DFT results

[PBEsol with a finer k-mesh on r²SCAN+rVV10 geometries] a shorted capacitor of tetragonal (P4mm) KNbO3 (001) between Co-ended CoAl(001) electrodes, 17 cation planes thick, ending in NbO2, CsCl-type CoAl strained to fit the film, abrupt single-domain model (remark: the same calculation in r2SCAN+rVV10 missed its lab check; sensitive to the k-mesh; carriers spilled into the film in r2SCAN+rVV10, so barriers and fields reflect a pinned band edge, not the interface; includes any change in the interface's bonding): n-type Schottky barrier for P away from the electrode relative to P toward it = 0.56 eV
[PBEsol with a finer k-mesh on r²SCAN+rVV10 geometries] short-circuited Al/KNbO3/Al heterostructure (tetragonal P4mm film, all layers (001)-oriented), 16 cation planes thick, ending in NbO2 below and KO above, fcc Al strained to fit the film, abrupt single-domain model, at the bottom electrode (remark: the same calculation in r2SCAN+rVV10 missed its lab check; an electrode reconstructed; sensitive to the k-mesh; carriers spilled into the film in r2SCAN+rVV10, so barriers and fields reflect a pinned band edge, not the interface; includes any change in the interface's bonding): n-type Schottky barrier for P away from the electrode relative to P toward it = 0.05 eV
[PBEsol on r²SCAN+rVV10 geometries] Pca2_1 Hf0.5Zr0.5O2(111) ferroelectric capacitor with Ag(111) electrodes under short-circuit boundary conditions, 6 cation planes thick, ordered alloy, fcc Ag strained to fit the film, abrupt single-domain model, polarization counted from cubic fluorite (remark: the same calculation in r2SCAN+rVV10 missed its lab check; the electrode is strained by up to 6.6%; an electrode reconstructed; includes any change in the interface's bonding): n-type Schottky barrier for P away from the electrode relative to P toward it = 0.65 eV
[r²SCAN+rVV10] a shorted capacitor of polar (Pca21) Hf0.5Zr0.5O2 (001) between Mo(110) electrodes, 8 cation planes thick, ordered alloy, bcc Mo strained to fit the film, abrupt single-domain model, polarization counted from cubic fluorite, with 1/2 H added for each outermost cation at its top interface, at the bottom electrode (remark: this method missed its lab check; includes any change in the interface's bonding): n-type Schottky barrier for P away from the electrode relative to P toward it = 0.29 eV, electron barrier change ΔΦ_n upon switching, scaled to the thick-film limit (polarization away from the electrode minus toward it) = 0.29 eV, effective screening length of the electrodes = 0.023 angstrom
[TASK on r²SCAN+rVV10 geometries] a shorted capacitor of tetragonal (P4mm) BaTiO3 (001) between Pt(001) electrodes, 13 cation planes thick, ending in BaO, fcc Pt strained to fit the film, abrupt single-domain model (remark: the same calculation in r2SCAN+rVV10 missed its lab check; includes any change in the interface's bonding): n-type Schottky barrier for P away from the electrode relative to P toward it = -0.48 eV
[LDA on r²SCAN+rVV10 geometries] short-circuited Au(111)/HfO2(001)/Au(111) capacitor with a polar Pca2_1 film, 8 cation planes thick, fcc Au strained to fit the film, abrupt single-domain model, polarization counted from cubic fluorite (remark: the same calculation in r2SCAN+rVV10 missed its lab check; an electrode reconstructed; includes any change in the interface's bonding): n-type Schottky barrier for P away from the electrode relative to P toward it = 0.03 eV
[r²SCAN+rVV10] short-circuited W(110)/Hf0.5Zr0.5O2(001)/W(110) capacitor with a polar Pca2_1 film, 8 cation planes thick, ordered alloy, bcc W strained to fit the film, abrupt single-domain model, polarization counted from cubic fluorite, with 1/2 O removed and 1/2 N added for each outermost cation at its top interface, at the bottom electrode (remark: this method missed its lab check; includes any change in the interface's bonding): n-type Schottky barrier for P away from the electrode relative to P toward it = -0.40 eV, electron barrier change ΔΦ_n upon switching, scaled to the thick-film limit (polarization away from the electrode minus toward it) = -0.40 eV, effective screening length of the electrodes = -0.032 angstrom
[RPBE on r²SCAN+rVV10 geometries] tetragonal P4mm BaTiO3(001) slab between two Co-terminated CoAl(001) contacts held at the same potential, 16 cation planes thick, ending in TiO2 below and BaO above, CsCl-type CoAl strained to fit the film, abrupt single-domain model, at the top electrode (remark: the same calculation in r2SCAN+rVV10 missed its lab check; carriers spilled into the film in r2SCAN+rVV10, so barriers and fields reflect a pinned band edge, not the interface; sensitive to spin; includes any change in the interface's bonding): n-type Schottky barrier for P away from the electrode relative to P toward it = 0.62 eV
[RPBE on r²SCAN+rVV10 geometries] short-circuited Ru(0001)/Hf0.5Zr0.5O2(111)/Ru(0001) capacitor with a polar Pca2_1 film, 8 cation planes thick, ordered alloy, hcp Ru strained to fit the film, abrupt single-domain model, polarization counted from cubic fluorite (remark: the same calculation in r2SCAN+rVV10 missed its lab check; includes any change in the interface's bonding): n-type Schottky barrier for P away from the electrode relative to P toward it = -0.20 eV
[PBEsol on r²SCAN+rVV10 geometries] a shorted capacitor of tetragonal (P4mm) PbZr0.5Ti0.5O3 (001) between O-ended RuO2(101) electrodes, 11 cation planes thick, ending in PbO, ordered alloy, rutile RuO2 strained to fit the film, single domain (remark: the same calculation in r2SCAN+rVV10 missed its lab check; the electrode is strained by up to 5.5%; an interface reacted; includes any change in the interface's bonding): n-type Schottky barrier for P away from the electrode relative to P toward it = 0.74 eV
[r²SCAN+rVV10] a shorted capacitor of tetragonal (P4mm) PbTiO3 (001) between VN(001) electrodes, 17 cation planes thick, ending in TiO2, rock-salt VN strained to fit the film, abrupt single-domain model (remark: this method missed its lab check; the electrode is strained by up to 5.3%; sensitive to the k-mesh; carriers spilled into the film in r2SCAN+rVV10, so barriers and fields reflect a pinned band edge, not the interface; includes any change in the interface's bonding): n-type Schottky barrier for P away from the electrode relative to P toward it = 0.59 eV, electron barrier change ΔΦ_n upon switching, scaled to the thick-film limit (polarization away from the electrode minus toward it) = 0.69 eV, effective screening length of the electrodes = 0.033 angstrom
[TASK on r²SCAN+rVV10 geometries] (001)-oriented polar orthorhombic ZrO2 (space group Pca2_1) between short-circuited tungsten-terminated WN(0001) electrodes, 8 cation planes thick, NiAs-type WN strained to fit the film, abrupt single-domain model, polarization counted from cubic fluorite (remark: the same calculation in r2SCAN+rVV10 missed its lab check; the electrode is strained by up to 6.8%; includes any change in the interface's bonding): n-type Schottky barrier for P away from the electrode relative to P toward it = 0.01 eV
[LDA on r²SCAN+rVV10 geometries] MFM capacitor of o-phase (Pca21) HfO2 (001) with its TaN(001) top and bottom electrodes shorted, 8 cation planes thick, rock-salt TaN strained to fit the film, abrupt single-domain model, polarization counted from cubic fluorite (remark: the same calculation in r2SCAN+rVV10 missed its lab check; the electrode is strained by up to 6.4%; an electrode reconstructed; includes any change in the interface's bonding): n-type Schottky barrier for P away from the electrode relative to P toward it = 0.68 eV
[r²SCAN+rVV10] hexagonal wurtzite AlN(0001) slab between the Ni-terminated (001) surfaces of two NiSi2 electrodes shorted together, 8 cation planes thick, fluorite-type NiSi2 strained to fit the film, abrupt single-domain model (remark: this method missed its lab check; an electrode reconstructed; includes any change in the interface's bonding): n-type Schottky barrier for P away from the electrode relative to P toward it = 0.73 eV, electron barrier change ΔΦ_n upon switching, scaled to the thick-film limit (polarization away from the electrode minus toward it) = 0.75 eV, effective screening length of the electrodes = 0.025 angstrom
[TASK on r²SCAN+rVV10 geometries] short-circuited Ru(0001)/wurtzite Al0.67Sc0.33N(0001)/Ru(0001) capacitor, 8 cation planes thick, ordered alloy with zigzag chains of the rarer cation, hcp Ru strained to fit the film, abrupt single-domain model (remark: the same calculation in r2SCAN+rVV10 missed its lab check; includes any change in the interface's bonding): n-type Schottky barrier for P away from the electrode relative to P toward it = -0.30 eV
[RPBE on r²SCAN+rVV10 geometries] (001)-oriented polar orthorhombic Hf0.5Zr0.5O2 (space group Pca2_1) between short-circuited molybdenum-terminated MoN(0001) electrodes, 8 cation planes thick, ordered alloy, NiAs-type MoN strained to fit the film, abrupt single-domain model, polarization counted from cubic fluorite (remark: the same calculation in r2SCAN+rVV10 missed its lab check; the electrode is strained by up to 8.1%; includes any change in the interface's bonding): n-type Schottky barrier for P away from the electrode relative to P toward it = -0.71 eV